TaSi7C8 [Cm, #8], neutral antisite silicon on the carbon sublattice (site 2 of 8), 32-atom cell, from the pure elements | PET-OMAD-S (machine-learned potential) | defect formation energy 4.43 eV
In3Al3PSb5 [P3m1, #156], neutral antisite phosphorus on the antimony sublattice (site 2 of 5), 36-atom cell, from the pure elements | MS-B86bl | defect formation energy -0.30 eV